First-principles data

- Na2HgTe2 (I4/mmm, No. 139): GGA-PBEsol lowest optical phonon at the zone centre (negative if imaginary) -26.09 cm⁻¹, mean electronic relative permittivity 5.327, long-wavelength refractive index (mean over directions) 2.308
- CsCl-type RuAl, +4.5% shear strain between [001] and [110]: HSEsol lowest optical phonon at the zone centre (negative if imaginary) 295.0 cm⁻¹
- MnPtCu2 (I4/mmm, No. 139), +3% uniaxial strain along [110]: PET-OMat-S (machine-learned potential) lowest optical phonon at the zone centre (negative if imaginary) 139.0 cm⁻¹
- Sr2N2Cl (C2/c, No. 15): r2SCAN meta-GGA lowest optical phonon at the zone centre (negative if imaginary) 77.04 cm⁻¹